Calculated properties

crystal & case & theory & remark & result \\
\hline
amorphous oxide of Ga and Zn in the atomic ratio 1:2 & O atom (bonded to 3 Ga; 2.96 Å from the defect) at an O vacancy with one H 3.8 Å away (charge -1; as H on metal; the missing O was bonded to 2 Ga and 1 Zn; the metals nearest to the vacant site are Zn at 1.7 Å, Ga at 1.8 Å, Zn at 2.1 Å, Zn at 2.4 Å and Zn at 2.8 Å) & r2SCAN & such values missed their lab check; a learned potential made the glass; metals trap two of the electrons, and in HSE06 such forms are almost never as stable as charge +1 & ¹⁷O quadrupolar coupling constant C_Q 6.01 MHz; quadrupolar asymmetry parameter η$_{Q}$ 0.43 \\
In-Ga-Zn oxide (amorphous, 1:3:6 metal atomic ratio) & O atom (bonded to 2 In and 2 Zn; 2.72 Å from the defect) (the lower in coupling of 2 such) at an O vacancy holding two H (charge 0; as two H on metals; the missing O was bonded to 3 In and 1 Zn; nearest metals Zn at 2.3 Å, In at 2.3 Å, In at 2.4 Å, In at 2.5 Å and In at 3.0 Å) & r2SCAN & such values missed their lab check; a learned potential made the glass & ¹⁷O quadrupolar coupling constant C_Q -1.83 MHz; quadrupolar asymmetry parameter η$_{Q}$ 0.62 \\
amorphous In-Zn oxide (In:Zn = 5:1) & O atom (bonded to 4 In at 2.10 to 2.39 Å), defect-free, quenched sample 6 & HSE06 on r2SCAN geometries & such values missed their lab check; a learned potential made the glass & ¹⁷O quadrupolar coupling constant C_Q -4.46 MHz \\
amorphous oxide of In and Ga in the atomic ratio 3:1 & O atom (bonded to 2 In and 1 Ga; 2.60 Å from the defect) at an O vacancy (charge +2; the missing O was bonded to 2 In and 2 Ga; nearest metals Ga at 2.2 Å, Ga at 2.3 Å, In at 2.3 Å, In at 2.4 Å and Ga at 3.6 Å) & LAK on r2SCAN geometries & such values missed their lab check; a learned potential made the glass & ¹⁷O quadrupolar coupling constant C_Q 4.28 MHz \\
amorphous oxide of In and Ga in the atomic ratio 2:1 & O atom (bonded to 4 In; to 4 In and 1 Ga without the defect; 2.60 Å from the defect) at an O vacancy with one H 4.1 Å away (charge -1; as H on metal; the missing O was bonded to 1 In and 2 Ga; the metals nearest to the vacant site are In at 1.6 Å, In at 1.6 Å, In at 2.9 Å, In at 3.2 Å and Ga at 3.5 Å) & LAK on r2SCAN geometries & such values missed their lab check; a learned potential made the glass; metals trap two of the electrons, and in HSE06 such forms are almost never as stable as charge +1 & ¹⁷O quadrupolar coupling constant C_Q 1.89 MHz \\
In-Ga-Zn oxide (amorphous, 1:1:4 metal atomic ratio) & O atom (neighbours Zn at 1.96 Å (which has 4 O), In at 2.09 Å (4 O), In at 2.12 Å (4 O), Zn at 2.45 Å (4 O); 2.56 Å from the defect) at an O vacancy holding one H (charge +1; as H on metal; the missing O was bonded to 1 In, 1 Ga and 2 Zn; nearest metals Ga at 1.8 Å, Zn at 2.0 Å, In at 2.5 Å, Zn at 2.6 Å and Ga at 3.2 Å) & HSE06 on r2SCAN geometries & such values missed their lab check; a learned potential made the glass & ¹⁷O quadrupolar coupling constant C_Q -3.64 MHz; quadrupolar asymmetry parameter η$_{Q}$ 0.71 \\
glassy In$_{2}$O$_{3}$ & O atom (bonded to 3 In; 2.21 Å from the defect) at an O vacancy holding one H (charge +1; as H on metal; the missing O was bonded to 3 In; nearest metals In at 2.1 Å, In at 2.2 Å, In at 2.3 Å, In at 3.1 Å and In at 3.2 Å) & LAK on r2SCAN geometries & such values missed their lab check; a learned potential made the glass & ¹⁷O quadrupolar coupling constant C_Q 4.54 MHz \\
In-Ga-Zn oxide (amorphous, 2:1:2 metal atomic ratio) & O atom (bonded to 1 In, 1 Ga and 1 Zn; 3.23 Å from the defect) at interstitial H (charge +1; as a hydroxyl; nearest metals Ga at 2.5 Å, Ga at 2.5 Å, Zn at 2.6 Å, In at 2.7 Å and In at 2.7 Å) & LAK on r2SCAN geometries & such values missed their lab check; a learned potential made the glass; includes a lasting rearrangement of the glass & ¹⁷O quadrupolar coupling constant C_Q 4.77 MHz \\
amorphous In-Ga oxide (In:Ga = 1:2) & O atom (bonded to 3 In; 3.55 Å from the defect) at an O vacancy holding two H (charge +2; as one H on metal and a hydroxyl; the missing O was bonded to 3 Ga; nearest metals Ga at 1.8 Å, Ga at 2.3 Å, Ga at 2.7 Å, Ga at 3.0 Å and Ga at 3.0 Å) & HSE06 on r2SCAN geometries & such values missed their lab check; a learned potential made the glass & ¹⁷O quadrupolar coupling constant C_Q 5.94 MHz \\
In-Ga-Zn oxide (amorphous, 1:3:2 metal atomic ratio) & O atom (bonded to 2 In and 2 Zn; 2.55 Å from the defect) at interstitial H (charge -1; as a hydroxyl; nearest metals Ga at 2.4 Å, Zn at 2.5 Å, In at 2.6 Å, Zn at 2.8 Å and Zn at 2.8 Å) & HSE06 on r2SCAN geometries & such values missed their lab check; a learned potential made the glass; metals trap two of the electrons, and in HSE06 such forms are almost never as stable as charge +1 & ¹⁷O quadrupolar coupling constant C_Q -1.68 MHz \\
amorphous oxide of In and Zn in the atomic ratio 1:5 & O atom (bonded to 3 Zn; to 1 In and 3 Zn without the defect; 1.64 Å from the defect) at interstitial H (charge -1; as a hydroxyl; nearest metals Zn at 2.3 Å, Zn at 2.3 Å, Zn at 2.5 Å, Zn at 2.5 Å and In at 2.6 Å) & HSE06 on r2SCAN geometries & such values missed their lab check; a learned potential made the glass; it may ionize in a larger cell; metals trap two of the electrons, and in HSE06 such forms are almost never as stable as charge +1; the sign means little, as η is near 1 & ¹⁷O quadrupolar coupling constant C_Q 3.37 MHz \\
amorphous oxide of In and Ga in the atomic ratio 1:5 & O atom (bonded to 1 In and 2 Ga; 3.96 Å from the defect) at an O vacancy holding two H (charge +2; as one H on metal and a hydroxyl; the missing O was bonded to 1 In and 2 Ga; nearest metals Ga at 1.8 Å, Ga at 1.9 Å, In at 2.3 Å, Ga at 3.1 Å and Ga at 3.3 Å) & LAK on r2SCAN geometries & such values missed their lab check; a learned potential made the glass & ¹⁷O quadrupolar coupling constant C_Q 4.21 MHz \\